Calculated properties

DFT-PBEsol run on orthorhombic In1 N3 Sc2 (Immm) finished: energy relative to the C2/m order with 44% unlike pairs = 8.953 meV/atom